Simulation summary

Within r2SCAN molecular dynamics, one impact of a neutral 25 eV Xe atom on amorphous SiO2 with 4.1 Si-CH3 per nm² (incident along the normal, on a line that passes 0.98 Å from H 1.2 Å above the top and 1.54 Å from H 1.4 Å above the top, slab at 0 K, depths below the host's highest atom, negative above it) (remark: one trajectory, not a mean; a learned potential made the glass) is found to have a r(projectile–nearest atom) at t = 77.5 fs of 2.26 Å, a r(projectile–nearest atom) at t = 226.7 fs of 3.09 Å, a r(projectile–nearest atom) at t = 437.9 fs of 3.03 Å, a r(projectile–nearest atom) at t = 639.8 fs of 3.14 Å and a r(projectile–nearest atom) at t = 882.4 fs of 2.88 Å.

Within r2SCAN molecular dynamics, one impact of a neutral 25 eV Xe atom on Si(100)-2×1 fully covered by F-Si-Si-F dimers (incident along the normal, on a line that passes 1.31 Å from Si 2.5 Å below the top and 0.63 Å from Si 3.9 Å below the top, slab at 0 K, depths below the host's highest atom, negative above it) (remark: one trajectory, not a mean) is found to have a r(projectile–nearest atom) at t = 1.3 fs of 3.63 Å, a r(projectile–nearest atom) at t = 11.6 fs of 3.14 Å, a r(projectile–nearest atom) at t = 22.3 fs of 2.71 Å, a r(projectile–nearest atom) at t = 33.2 fs of 2.42 Å, a r(projectile–nearest atom) at t = 44.5 fs of 2.43 Å and a r(projectile–nearest atom) at t = 55.9 fs of 2.72 Å.

Within r2SCAN molecular dynamics, one impact of a neutral 25 eV Ar atom on β-Si3N4(0001) carrying 6.0 nm⁻² NH2 and 6.0 nm⁻² NH, NH2-to-Cl exchanged at 6.0 nm⁻² (incident along the normal, on a line that passes 0.08 Å from H 0.7 Å above the top and 0.49 Å from N 0.1 Å below the top, slab at 0 K, depths below the host's highest atom, negative above it) (remark: one trajectory, not a mean) is found to have a r(projectile–nearest atom) at t = 35.9 fs of 1.85 Å, a r(projectile–nearest atom) at t = 44.3 fs of 2.14 Å, a r(projectile–nearest atom) at t = 87.8 fs of 2.46 Å, a r(projectile–nearest atom) at t = 123.7 fs of 2.32 Å, a r(projectile–nearest atom) at t = 169.5 fs of 2.96 Å and a r(projectile–nearest atom) at t = 199.6 fs of 3.78 Å.

Within r2SCAN molecular dynamics, one impact of a neutral 25 eV Ar atom on aminated monoclinic HfO2(001), with 3.8 bridging NH2 and 3.8 bridging OH per nm², after adding 3.8 HF per nm² (incident along the normal, on a line that passes 0.12 Å from F 0.3 Å above the top and 1.94 Å from Hf 0.8 Å below the top, slab at 0 K, depths below the host's highest atom, negative above it) (remark: one trajectory, not a mean) is found to have a r(projectile–nearest atom) at t = 70 fs of 2.30 Å, a r(projectile–nearest atom) at t = 110.5 fs of 2.60 Å, a r(projectile–nearest atom) at t = 160 fs of 2.46 Å, a r(projectile–nearest atom) at t = 184 fs of 2.71 Å, a r(projectile–nearest atom) at t = 206.5 fs of 2.89 Å and a r(projectile–nearest atom) at t = 251.5 fs of 3.22 Å.

Within r2SCAN molecular dynamics, one impact of a neutral 15 eV Ar atom on (2×1)-O phase on Mo(110), with half a monolayer of O in threefold hollow sites (incident along the normal, aimed at a point 0.1 Å from the highest Mo atom, on a line that passes 1.77 Å from O 1.1 Å above the top and 1.78 Å from O 1.1 Å above the top, slab at 0 K, depths below the host's highest atom, negative above it) (remark: one trajectory, not a mean) is found to have a r(projectile–nearest atom) at t = 1.3 fs of 3.56 Å, a r(projectile–nearest atom) at t = 8.9 fs of 3.02 Å, a r(projectile–nearest atom) at t = 16.6 fs of 2.53 Å, a r(projectile–nearest atom) at t = 24.7 fs of 2.19 Å, a r(projectile–nearest atom) at t = 36.3 fs of 1.74 Å and a r(projectile–nearest atom) at t = 51.4 fs of 2.58 Å.

One impact of a neutral 50 eV Ar atom on bare TiN(100) (incident along the normal, aimed at a point 0.1 Å from the middle of the widest gap between the top atoms, on a line that passes 1.40 Å from N at the top and 1.58 Å from N at the top, slab at 0 K, depths below the host's highest atom, negative above it) was studied in r2SCAN molecular dynamics (remark: one trajectory, not a mean), where its r(projectile–nearest atom) at t = 29.7 fs equals 1.72 Å, its r(projectile–nearest atom) at t = 94.5 fs equals 2.69 Å, its r(projectile–nearest atom) at t = 137.8 fs equals 2.62 Å, its r(projectile–nearest atom) at t = 159.8 fs equals 2.90 Å and its r(projectile–nearest atom) at t = 190.6 fs equals 4.50 Å.

One impact of a neutral 25 eV Ar atom on clean MgO(100) surface (incident along the normal, on a line that passes 0.62 Å from O at the top and 1.48 Å from Mg at the top, slab at 0 K, depths below the host's highest atom, negative above it) was studied in r2SCAN molecular dynamics (remark: one trajectory, not a mean), where its r(projectile–nearest atom) at t = 84.4 fs equals 2.16 Å, its r(projectile–nearest atom) at t = 122.9 fs equals 2.52 Å, its r(projectile–nearest atom) at t = 136.2 fs equals 2.64 Å, its r(projectile–nearest atom) at t = 148.5 fs equals 2.88 Å and its r(projectile–nearest atom) at t = 172.2 fs equals 3.75 Å.

One impact of a neutral 15 eV Ar atom on free-standing SLG (incident along the normal, on a line that passes 1.10 Å from C at the top and 1.11 Å from C at the top, slab at 0 K, depths below the host's highest atom, negative above it) was studied in r2SCAN molecular dynamics (remark: one trajectory, not a mean), where its r(projectile–nearest atom) at t = 1.3 fs equals 3.42 Å, its r(projectile–nearest atom) at t = 9 fs equals 2.82 Å, its r(projectile–nearest atom) at t = 16.9 fs equals 2.27 Å, its r(projectile–nearest atom) at t = 27.2 fs equals 2.00 Å, its r(projectile–nearest atom) at t = 29.7 fs equals 2.03 Å and its r(projectile–nearest atom) at t = 63.5 fs equals 3.29 Å.